Computed values

AgMgGaTe3 [Cm], electrons; HSE06 with spin–orbit coupling; Seebeck coefficient at 900 K (doping 1e+18 per cm³): -559 μV/K; Seebeck coefficient at 900 K (doping 1e+19 per cm³): -378 μV/K; Seebeck coefficient at 900 K (doping 1e+20 per cm³): -201 μV/K; Seebeck coefficient at 900 K (doping 1e+21 per cm³): -58 μV/K
LiNbO3-type ZnTiO3 [R3c], holes; r2SCAN with spin–orbit coupling; Seebeck coefficient at 900 K (doping 1e+18 per cm³): 863 μV/K; Seebeck coefficient at 900 K (doping 1e+19 per cm³): 665 μV/K; Seebeck coefficient at 900 K (doping 1e+20 per cm³): 467 μV/K; Seebeck coefficient at 900 K (doping 1e+21 per cm³): 274 μV/K
orthorhombic lanthanum rhodate, n-type carriers; r2SCAN with spin–orbit coupling (remark: The undoped crystal's own electrons and holes change the coefficient by 10 μV/K or more up to 10¹⁸ per cm³ at 600 K and up to 10¹⁹ at 900 K, and the second set's often at heavier doping and lower temperature too. Those values hang on the gap, and on giving electrons and holes the same relaxation time. r2SCAN usually makes a gap too narrow. HSE06 gives these bands a gap of 2.12 eV); Seebeck coefficient at 900 K (doping 1e+18 per cm³): -286 μV/K; Seebeck coefficient at 900 K (doping 1e+19 per cm³): -512 μV/K; Seebeck coefficient at 900 K (doping 1e+20 per cm³): -450 μV/K; Seebeck coefficient at 900 K (doping 1e+21 per cm³): -255 μV/K
SrGaAlTe4 [P4/nbm], n-type carriers; r2SCAN with spin–orbit coupling; Seebeck coefficient at 900 K (doping 1e+18 per cm³): -470 μV/K; Seebeck coefficient at 900 K (doping 1e+19 per cm³): -280 μV/K; Seebeck coefficient at 900 K (doping 1e+20 per cm³): -124 μV/K
Ge7Si9 [P1], electrons; r2SCAN with spin–orbit coupling (remark: The undoped crystal's own electrons and holes change the coefficient by 10 μV/K or more up to 10¹⁸ per cm³ at 600 K and up to 10¹⁹ at 900 K, and the second set's often at heavier doping and lower temperature too. Those values hang on the gap, and on giving electrons and holes the same relaxation time. r2SCAN usually makes a gap too narrow. HSE06 gives these bands a gap of 1.00 eV); Seebeck coefficient at 900 K (doping 1e+18 per cm³): -130 μV/K; Seebeck coefficient at 900 K (doping 1e+19 per cm³): -429 μV/K; Seebeck coefficient at 900 K (doping 1e+20 per cm³): -267 μV/K; Seebeck coefficient at 900 K (doping 1e+21 per cm³): -106 μV/K
strontium metavanadate [Pnma], n-type carriers; r2SCAN with spin–orbit coupling (remark: The electrons are so heavy that they may hop rather than move in bands, which the calculation assumes); Seebeck coefficient at 900 K (doping 1e+18 per cm³): -888 μV/K; Seebeck coefficient at 900 K (doping 1e+19 per cm³): -690 μV/K; Seebeck coefficient at 900 K (doping 1e+20 per cm³): -491 μV/K; Seebeck coefficient at 900 K (doping 1e+21 per cm³): -290 μV/K
CsNa3P4O12·4H2O [Imm2], electrons; HSE06 with spin–orbit coupling; Seebeck coefficient at 900 K (doping 1e+18 per cm³): -556 μV/K; Seebeck coefficient at 900 K (doping 1e+19 per cm³): -358 μV/K; Seebeck coefficient at 900 K (doping 1e+20 per cm³): -173 μV/K
BaZnSi3O8 [P-1], mobile holes (h⁺); r2SCAN with spin–orbit coupling (remark: The holes are so heavy that they may hop rather than move in bands, which the calculation assumes); Seebeck coefficient at 900 K (doping 1e+18 per cm³): 845 μV/K; Seebeck coefficient at 900 K (doping 1e+19 per cm³): 647 μV/K; Seebeck coefficient at 900 K (doping 1e+20 per cm³): 448 μV/K; Seebeck coefficient at 900 K (doping 1e+21 per cm³): 249 μV/K
GaSnF5 [C2/c], n-type carriers; HSE06 with spin–orbit coupling; Seebeck coefficient at 900 K (doping 1e+18 per cm³): -682 μV/K; Seebeck coefficient at 900 K (doping 1e+19 per cm³): -484 μV/K; Seebeck coefficient at 900 K (doping 1e+20 per cm³): -292 μV/K; Seebeck coefficient at 900 K (doping 1e+21 per cm³): -136 μV/K
Zn4Se3S [P-43m], mobile holes (h⁺); HSE06 with spin–orbit coupling; Seebeck coefficient at 900 K (doping 1e+18 per cm³): 678 μV/K; Seebeck coefficient at 900 K (doping 1e+19 per cm³): 480 μV/K; Seebeck coefficient at 900 K (doping 1e+20 per cm³): 288 μV/K; Seebeck coefficient at 900 K (doping 1e+21 per cm³): 135 μV/K
InSiTe3 [P-31m], mobile holes (h⁺); HSE06 with spin–orbit coupling; Seebeck coefficient at 900 K (doping 1e+18 per cm³): 287 μV/K; Seebeck coefficient at 900 K (doping 1e+19 per cm³): 459 μV/K; Seebeck coefficient at 900 K (doping 1e+20 per cm³): 284 μV/K; Seebeck coefficient at 900 K (doping 1e+21 per cm³): 135 μV/K
Sr2AgCuSe2F2 [P-4m2], mobile holes (h⁺); HSE06 with spin–orbit coupling; Seebeck coefficient at 900 K (doping 1e+18 per cm³): 708 μV/K; Seebeck coefficient at 900 K (doping 1e+19 per cm³): 510 μV/K; Seebeck coefficient at 900 K (doping 1e+20 per cm³): 315 μV/K; Seebeck coefficient at 900 K (doping 1e+21 per cm³): 138 μV/K
BaCuGaF6 [C2], n-type carriers; HSE06 with spin–orbit coupling; Seebeck coefficient at 900 K (doping 1e+18 per cm³): -570 μV/K; Seebeck coefficient at 900 K (doping 1e+19 per cm³): -373 μV/K; Seebeck coefficient at 900 K (doping 1e+20 per cm³): -186 μV/K
MgIn2GeN4 [I-42m], holes; r2SCAN with spin–orbit coupling (remark: The undoped crystal's own electrons and holes change the coefficient by 10 μV/K or more up to 10¹⁸ per cm³ at 900 K, and the second set's often at heavier doping and lower temperature too. Those values hang on the gap, and on giving electrons and holes the same relaxation time. r2SCAN usually makes a gap too narrow. HSE06 gives these bands a gap of 1.94 eV); Seebeck coefficient at 900 K (doping 1e+18 per cm³): 796 μV/K; Seebeck coefficient at 900 K (doping 1e+19 per cm³): 610 μV/K; Seebeck coefficient at 900 K (doping 1e+20 per cm³): 413 μV/K; Seebeck coefficient at 900 K (doping 1e+21 per cm³): 229 μV/K
MgZrN2 [I41/amd], electrons; r2SCAN with spin–orbit coupling (remark: The undoped crystal's own electrons and holes change the coefficient by 10 μV/K or more up to 10¹⁸ per cm³ at 900 K, and the second set's often at heavier doping and lower temperature too. Those values hang on the gap, and on giving electrons and holes the same relaxation time. r2SCAN usually makes a gap too narrow. HSE06 gives these bands a gap of 1.57 eV); Seebeck coefficient at 900 K (doping 1e+18 per cm³): -504 μV/K; Seebeck coefficient at 900 K (doping 1e+19 per cm³): -321 μV/K; Seebeck coefficient at 900 K (doping 1e+20 per cm³): -144 μV/K
BaTi(PO4)2 [C2/m], electrons; HSE06 with spin–orbit coupling; Seebeck coefficient at 900 K (doping 1e+18 per cm³): -792 μV/K; Seebeck coefficient at 900 K (doping 1e+19 per cm³): -594 μV/K; Seebeck coefficient at 900 K (doping 1e+20 per cm³): -395 μV/K; Seebeck coefficient at 900 K (doping 1e+21 per cm³): -194 μV/K
barium trisulfide [P2_12_12], n-type carriers; r2SCAN with spin–orbit coupling; Seebeck coefficient at 900 K (doping 1e+18 per cm³): -591 μV/K; Seebeck coefficient at 900 K (doping 1e+19 per cm³): -397 μV/K; Seebeck coefficient at 900 K (doping 1e+20 per cm³): -211 μV/K; Seebeck coefficient at 900 K (doping 1e+21 per cm³): -92 μV/K
Cd2As3I [C2/c], mobile holes (h⁺); r2SCAN with spin–orbit coupling (remark: The undoped crystal's own electrons and holes change the coefficient by 10 μV/K or more up to 10¹⁸ per cm³ at 900 K, and the second set's often at heavier doping and lower temperature too. Those values hang on the gap, and on giving electrons and holes the same relaxation time. r2SCAN usually makes a gap too narrow. HSE06 gives these bands a gap of 1.44 eV); Seebeck coefficient at 900 K (doping 1e+18 per cm³): 663 μV/K; Seebeck coefficient at 900 K (doping 1e+19 per cm³): 515 μV/K; Seebeck coefficient at 900 K (doping 1e+20 per cm³): 321 μV/K; Seebeck coefficient at 900 K (doping 1e+21 per cm³): 140 μV/K
CsCuS4 [P2_12_12_1], mobile holes (h⁺); HSE06 with spin–orbit coupling (remark: The holes are so heavy that they may hop rather than move in bands, which the calculation assumes); Seebeck coefficient at 900 K (doping 1e+18 per cm³): 832 μV/K; Seebeck coefficient at 900 K (doping 1e+19 per cm³): 633 μV/K; Seebeck coefficient at 900 K (doping 1e+20 per cm³): 435 μV/K; Seebeck coefficient at 900 K (doping 1e+21 per cm³): 236 μV/K
IrAsP [P21/c], holes; r2SCAN with spin–orbit coupling (remark: The undoped crystal's own electrons and holes change the coefficient by 10 μV/K or more up to 10¹⁸ per cm³ at 900 K, and the second set's often at heavier doping and lower temperature too. Those values hang on the gap, and on giving electrons and holes the same relaxation time. r2SCAN usually makes a gap too narrow. HSE06 gives these bands a gap of 1.30 eV); Seebeck coefficient at 900 K (doping 1e+18 per cm³): 569 μV/K; Seebeck coefficient at 900 K (doping 1e+19 per cm³): 469 μV/K; Seebeck coefficient at 900 K (doping 1e+20 per cm³): 283 μV/K; Seebeck coefficient at 900 K (doping 1e+21 per cm³): 139 μV/K
RhSiTe [P21/c], holes; HSE06 with spin–orbit coupling; Seebeck coefficient at 900 K (doping 1e+18 per cm³): 549 μV/K; Seebeck coefficient at 900 K (doping 1e+19 per cm³): 517 μV/K; Seebeck coefficient at 900 K (doping 1e+20 per cm³): 324 μV/K; Seebeck coefficient at 900 K (doping 1e+21 per cm³): 145 μV/K
KSr4(BO3)3 [Ama2], n-type carriers; HSE06 with spin–orbit coupling; Seebeck coefficient at 900 K (doping 1e+18 per cm³): -548 μV/K; Seebeck coefficient at 900 K (doping 1e+19 per cm³): -351 μV/K; Seebeck coefficient at 900 K (doping 1e+20 per cm³): -167 μV/K
Sr4PtO6 [R-3c], n-type carriers; HSE06 with spin–orbit coupling; Seebeck coefficient at 900 K (doping 1e+18 per cm³): -828 μV/K; Seebeck coefficient at 900 K (doping 1e+19 per cm³): -630 μV/K; Seebeck coefficient at 900 K (doping 1e+20 per cm³): -432 μV/K; Seebeck coefficient at 900 K (doping 1e+21 per cm³): -231 μV/K
Au2SbS2 [C2/m], n-type carriers; HSE06 with spin–orbit coupling; Seebeck coefficient at 900 K (doping 1e+18 per cm³): -581 μV/K; Seebeck coefficient at 900 K (doping 1e+19 per cm³): -387 μV/K; Seebeck coefficient at 900 K (doping 1e+20 per cm³): -191 μV/K; Seebeck coefficient at 900 K (doping 1e+21 per cm³): -50 μV/K